Relaxed structures from a DFT study of these cases:
- a 2-atom Ti cluster on θ-TaN(0001), with a full layer of NH in the places of the next N
- a single Ti adatom on θ-TaN(0001), with a full layer of NH in the places of the next N
- a 3-atom Ti cluster on θ-TaN(0001), with a full layer of NH in the places of the next N

They can include metastable forms and reference structures, such as a clean host or a free molecule. Learned potentials proposed many of the starting structures, and made any amorphous part.

A slab (H12N48Ta48Ti2), relaxed in PBEsol with the first 36 atoms held:
110
Lattice="10.1499 0 0 -5.0749 8.79 0 0 0 29.4" pbc="T T F"
Ta 0 0 2
Ta 5.075 0 2
Ta 2.537 1.465 2
Ta 7.612 1.465 2
Ta 0 2.93 2
Ta 5.075 2.93 2
Ta -2.538 4.395 2
Ta 2.537 4.395 2
Ta 0 5.86 2
Ta 5.075 5.86 2
Ta -2.538 7.325 2
Ta 2.537 7.325 2
N 3.383 0 3.44
N 8.458 0 3.44
N 0.846 1.465 3.44
N 5.921 1.465 3.44
N -1.692 2.93 3.44
N 3.383 2.93 3.44
N 0.846 4.395 3.44
N 5.921 4.395 3.44
N -1.692 5.86 3.44
N 3.383 5.86 3.44
N -4.229 7.325 3.44
N 0.846 7.325 3.44
Ta 0 0 4.88
Ta 5.075 0 4.88
Ta 2.537 1.465 4.88
Ta 7.612 1.465 4.88
Ta 0 2.93 4.88
Ta 5.075 2.93 4.88
Ta -2.538 4.395 4.88
Ta 2.537 4.395 4.88
Ta 0 5.86 4.88
Ta 5.075 5.86 4.88
Ta -2.538 7.325 4.88
Ta 2.537 7.325 4.88
N 3.383 0 6.311
N 0.845 1.464 6.311
N 5.919 1.465 6.309
N -1.692 2.932 6.31
N 3.381 2.93 6.31
N 0.845 4.395 6.311
N 5.922 4.396 6.31
N -1.692 5.86 6.312
N 3.384 5.859 6.31
N -4.228 7.324 6.312
N 0.845 7.325 6.31
N 3.385 8.788 6.31
Ta 7.613 1.463 7.745
Ta 5.076 0.001 7.759
Ta 2.535 1.463 7.759
Ta -0.001 2.929 7.757
Ta 5.072 2.933 7.754
Ta -2.538 4.396 7.758
Ta 2.536 4.395 7.757
Ta -0.001 5.859 7.76
Ta 5.075 5.858 7.758
Ta -2.535 7.325 7.761
Ta 2.537 7.325 7.755
Ta -5.073 8.788 7.758
N 5.928 1.478 9.149
N 8.452 2.924 9.147
N 3.394 0.001 9.17
N 8.459 0.002 9.156
N 0.839 1.463 9.165
N 3.387 2.924 9.166
N 0.842 4.383 9.17
N 5.922 4.396 9.162
N -1.698 5.853 9.174
N 3.38 5.865 9.167
N 0.848 7.327 9.169
N 5.912 7.328 9.175
Ta 5.086 0.016 10.635
Ta 2.545 1.458 10.616
Ta 7.599 1.451 10.588
Ta -0.002 2.942 10.627
Ta 5.044 2.939 10.616
Ta -2.53 4.412 10.632
Ta 2.535 4.394 10.619
Ta 0.001 5.855 10.621
Ta 5.068 5.864 10.618
Ta -2.536 7.323 10.627
Ta 2.53 7.318 10.61
Ta 5.09 8.761 10.63
N 0.863 1.462 11.936
N 5.915 1.457 11.911
N -1.686 2.945 11.935
N 3.363 2.929 11.857
N 0.852 4.407 11.856
N -1.678 5.871 11.862
N 3.38 5.861 11.86
N -4.217 7.304 11.871
N 0.85 7.323 11.855
N -1.693 8.788 11.855
N 8.477 0.02 11.97
N 5.938 4.356 11.994
H 5.572 5.043 12.687
H 2.96 8.199 12.69
H 1.34 1.441 12.862
Ti 6.757 2.767 12.864
H 3.366 2.92 12.879
H 0.842 4.399 12.877
H 3.318 5.833 12.879
H -1.671 5.869 12.883
H 0.791 7.326 12.874
H -4.215 7.38 12.889
H -1.65 8.787 12.875
Ti -0.862 1.499 12.953
H 7.817 1.913 14.179
H 0.086 1.318 14.471

A slab (H12N48Ta48Ti2, net moment 3.9 μB), relaxed in r2SCAN+rVV10 with the first 36 atoms held:
110
Lattice="10.1499 0 0 -5.0749 8.79 0 0 0 29.4" pbc="T T F"
Ta 0 0 2
Ta 5.075 0 2
Ta 2.537 1.465 2
Ta 7.612 1.465 2
Ta 0 2.93 2
Ta 5.075 2.93 2
Ta -2.538 4.395 2
Ta 2.537 4.395 2
Ta 0 5.86 2
Ta 5.075 5.86 2
Ta -2.538 7.325 2
Ta 2.537 7.325 2
N 3.383 0 3.44
N 8.458 0 3.44
N 0.846 1.465 3.44
N 5.921 1.465 3.44
N -1.692 2.93 3.44
N 3.383 2.93 3.44
N 0.846 4.395 3.44
N 5.921 4.395 3.44
N -1.692 5.86 3.44
N 3.383 5.86 3.44
N -4.229 7.325 3.44
N 0.846 7.325 3.44
Ta 0 0 4.88
Ta 5.075 0 4.88
Ta 2.537 1.465 4.88
Ta 7.612 1.465 4.88
Ta 0 2.93 4.88
Ta 5.075 2.93 4.88
Ta -2.538 4.395 4.88
Ta 2.537 4.395 4.88
Ta 0 5.86 4.88
Ta 5.075 5.86 4.88
Ta -2.538 7.325 4.88
Ta 2.537 7.325 4.88
N 3.383 0 6.317
N 0.845 1.465 6.317
N 5.919 1.466 6.316
N -1.692 2.932 6.316
N 3.381 2.93 6.317
N 0.845 4.395 6.318
N 5.922 4.396 6.317
N -1.692 5.86 6.318
N 3.384 5.859 6.316
N -4.228 7.324 6.318
N 0.845 7.325 6.316
N 3.385 8.788 6.316
Ta 5.076 0.001 7.771
Ta 2.536 1.463 7.77
Ta 7.613 1.463 7.757
Ta -0.001 2.929 7.769
Ta 5.073 2.933 7.765
Ta -2.538 4.396 7.771
Ta 2.536 4.395 7.768
Ta -0.001 5.86 7.773
Ta 5.075 5.859 7.769
Ta -2.535 7.325 7.772
Ta 2.537 7.325 7.767
Ta -5.073 8.789 7.77
N 3.394 0.002 9.186
N 8.461 0.002 9.174
N 0.839 1.464 9.182
N 5.93 1.478 9.167
N 3.386 2.924 9.183
N 8.451 2.923 9.168
N 0.841 4.383 9.187
N 5.923 4.395 9.18
N -1.698 5.854 9.191
N 3.381 5.865 9.183
N 0.848 7.329 9.186
N 5.912 7.327 9.191
Ta 7.6 1.446 10.611
Ta 2.545 1.458 10.636
Ta 5.04 2.939 10.638
Ta 2.534 4.396 10.644
Ta 0.002 5.857 10.647
Ta 5.068 5.864 10.641
Ta 2.53 7.316 10.634
Ta 5.085 0.017 10.66
Ta -0.001 2.946 10.651
Ta -2.526 4.413 10.657
Ta -2.535 7.323 10.652
Ta -5.056 8.758 10.653
N 3.38 0.001 11.884
N 5.916 1.462 11.946
N 3.359 2.929 11.885
N 0.851 4.407 11.885
N -1.678 5.872 11.891
N 3.381 5.862 11.887
N 0.851 7.325 11.882
N 5.933 7.302 11.897
N 8.484 0.021 12.018
N 0.843 1.464 11.986
N -1.69 2.931 11.98
N 5.938 4.355 12.036
H 5.592 5.019 12.742
H 2.987 8.206 12.736
H 1.45 1.45 12.813
Ti 6.75 2.766 12.902
H 3.37 2.925 12.898
H 0.843 4.404 12.897
H 3.323 5.834 12.897
H -1.669 5.873 12.903
H 0.796 7.328 12.893
H -4.213 7.37 12.907
H -1.644 8.782 12.895
Ti -0.859 1.488 13.011
H 7.788 1.931 14.233
H 0.017 1.259 14.548

A slab (H12N48Ta48Ti2), relaxed in RPBE with the first 36 atoms held:
110
Lattice="10.1499 0 0 -5.0749 8.79 0 0 0 29.4" pbc="T T F"
Ta 0 0 2
Ta 5.075 0 2
Ta 2.537 1.465 2
Ta 7.612 1.465 2
Ta 0 2.93 2
Ta 5.075 2.93 2
Ta -2.538 4.395 2
Ta 2.537 4.395 2
Ta 0 5.86 2
Ta 5.075 5.86 2
Ta -2.538 7.325 2
Ta 2.537 7.325 2
N 3.383 0 3.44
N 8.458 0 3.44
N 0.846 1.465 3.44
N 5.921 1.465 3.44
N -1.692 2.93 3.44
N 3.383 2.93 3.44
N 0.846 4.395 3.44
N 5.921 4.395 3.44
N -1.692 5.86 3.44
N 3.383 5.86 3.44
N -4.229 7.325 3.44
N 0.846 7.325 3.44
Ta 0 0 4.88
Ta 5.075 0 4.88
Ta 2.537 1.465 4.88
Ta 7.612 1.465 4.88
Ta 0 2.93 4.88
Ta 5.075 2.93 4.88
Ta -2.538 4.395 4.88
Ta 2.537 4.395 4.88
Ta 0 5.86 4.88
Ta 5.075 5.86 4.88
Ta -2.538 7.325 4.88
Ta 2.537 7.325 4.88
N 3.383 -0.001 6.338
N 0.845 1.465 6.338
N 5.92 1.466 6.337
N -1.692 2.931 6.338
N 3.382 2.93 6.338
N 0.845 4.395 6.339
N 5.922 4.396 6.338
N -1.692 5.86 6.339
N 3.384 5.859 6.337
N -4.228 7.325 6.339
N 0.845 7.325 6.337
N 3.385 8.789 6.337
Ta 0.001 -0.001 7.814
Ta 5.076 0.001 7.814
Ta 2.536 1.463 7.813
Ta 7.613 1.464 7.802
Ta -0.001 2.929 7.813
Ta 5.074 2.933 7.809
Ta -2.538 4.396 7.815
Ta 2.536 4.395 7.812
Ta -0.001 5.859 7.816
Ta 5.075 5.859 7.813
Ta -2.535 7.325 7.816
Ta 2.537 7.325 7.811
N 8.46 0.003 9.239
N 0.839 1.464 9.247
N 5.931 1.478 9.233
N 3.387 2.924 9.248
N 8.452 2.923 9.233
N 5.923 4.396 9.243
N 3.381 5.866 9.248
N 3.394 0.001 9.25
N 0.841 4.382 9.253
N -1.698 5.853 9.256
N 0.848 7.327 9.25
N 5.911 7.329 9.257
Ta 5.086 0.016 10.743
Ta 7.601 1.45 10.705
Ta 2.546 1.458 10.721
Ta -0.002 2.941 10.743
Ta 5.044 2.94 10.726
Ta -2.53 4.41 10.748
Ta 2.535 4.395 10.729
Ta 0.001 5.855 10.732
Ta 5.068 5.864 10.726
Ta -2.536 7.323 10.737
Ta 2.531 7.319 10.719
Ta -5.058 8.761 10.745
N 3.362 2.928 11.992
N 0.852 4.408 11.994
N -1.677 5.872 12
N 3.38 5.862 11.994
N -4.216 7.302 12.006
N 0.85 7.323 11.989
N -1.693 8.789 11.99
N 8.483 0.021 12.138
N 0.855 1.463 12.097
N 5.91 1.452 12.058
N -1.684 2.94 12.096
N 5.937 4.357 12.151
H 2.981 8.187 12.843
H 5.589 5.023 12.861
H 1.431 1.449 12.952
Ti 6.747 2.758 13.032
H 3.367 2.924 13.011
H 0.848 4.409 13.011
H 3.323 5.832 13.011
H -1.669 5.875 13.017
H 0.795 7.324 13.005
H -4.21 7.362 13.023
H -1.644 8.783 13.006
Ti -0.854 1.496 13.148
H 7.789 1.946 14.395
H 0.053 1.309 14.695
